Simulation summary

Within r²SCAN, Au1 Co2 Cu2 In1 (space group No. 156) (external pressure of 8 GPa) is found to have a magnetic moment of 0.45 μB per atom.

Within GGA-PBEsol, Ba2Y2O5 (space group P21/c) (on the lattice of Ba2Bi2O5) is found to have an Im(ñ) at 589 nm of 0.000.

Hf3 S4 Te2 (space group No. 12) was studied in optB88-vdW, where its formation energy per atom equals -1.51 eV/atom.

Within r²SCAN, Br10 Cs1 P2 Rb3 (space group No. 25) is found to have a theoretical energy gap of 2.57 eV.